interface model of orthorhombic Hf0.5Zr0.5O2(100) on a-Al2O3, Al atom (bonded to 4 O at 1.75 to 1.79 Å; 3.4 Å into the amorphous Al2O3 from the interface) in a stack; hybrid DFT (HSE06) (remark: one small model of the interface; the alloy is an ordered stand-in); intrinsic-atomic-orbital (IAO) charge of Al (ground state): 1.36 e
Al2O3 on As-terminated GaAs(001), Al atom (bonded to 3 O at 1.80 to 1.82 Å and 1 As at 2.41 Å; 0.9 Å into the amorphous Al2O3 from the interface) in a stack; hybrid DFT (HSE06) (remark: one small model of the interface); intrinsic-atomic-orbital (IAO) charge of Al (ground state): 1.08 e
Al2O3 on (0001)-oriented Al0.25Ga0.75N, Al atom (bonded to 3 N at 1.86 Å; 2.0 Å from the defect's centre; 6.0 Å into the Al0.25Ga0.75N from the interface at the Ga face (0001) of Al0.25Ga0.75N) at an N vacancy (charge +1; 6.1 Å into the Al0.25Ga0.75N from the interface at the N face (000-1) of Al0.25Ga0.75N) in a stack; hybrid DFT (HSE06) (remark: one small model of the interface; the glass has partly ordered); intrinsic-atomic-orbital (IAO) charge of Al (ground state): 0.97 e
Al2SiO5 on (0001)-oriented GaN, Al atom (bonded to 5 O at 1.72 to 2.21 Å; 1.9 Å into the amorphous Al2SiO5 from the interface at the Ga face (0001) of GaN) in a stack; hybrid DFT (HSE06) (remark: one small model of the interface); intrinsic-atomic-orbital (IAO) charge of Al (ground state): 1.32 e
a-Al2O3/a-InGaZnO4 stack, Al atom (bonded to 4 O at 1.72 to 1.77 Å; 5.5 Å into the amorphous Al2O3 from the interface) in a stack; hybrid DFT (HSE06) (remark: one small model of the interface); intrinsic-atomic-orbital (IAO) charge of Al (ground state): 1.38 e
Al2O3 on (0001) 4H-SiC, Al atom (bonded to 3 O at 1.80 to 1.88 Å and 1 C at 1.99 Å; 3.1 Å from the defect's centre; 0.9 Å into the amorphous Al2O3 from the interface at the C face (000-1) of 4H-SiC) at a C dangling bond (backed by three Si) (charge 0; spin moment 1 μB; 1.1 Å into the 4H-SiC from the interface at the C face (000-1) of 4H-SiC) in a stack; hybrid DFT (HSE06) (remark: one small model of the interface); intrinsic-atomic-orbital (IAO) charge of Al (ground state): 1.19 e
a-ZrO2/a-Al2O3 stack, Al atom (bonded to 5 O at 1.82 to 1.97 Å; 1.6 Å from the defect's centre; 0.1 Å into the amorphous ZrO2 from the interface) at an O vacancy (charge +1; spin moment 1 μB; 1.7 Å into the amorphous ZrO2 from the interface) in a stack; hybrid DFT (HSE06) (remark: one small model of the interface; includes a wider rearrangement of the stack; the carrier is trapped on other atoms nearby); intrinsic-atomic-orbital (IAO) charge of Al (ground state): 1.26 e
a-Al2O3/a-Si3N4 stack, Al atom (bonded to 3 O at 1.82 to 1.98 Å and 2 N at 1.82 to 2.10 Å; 0.5 Å into the amorphous Si3N4 from the interface) in a stack; hybrid DFT (HSE06) (remark: one small model of the interface); intrinsic-atomic-orbital (IAO) charge of Al (ground state): 1.24 e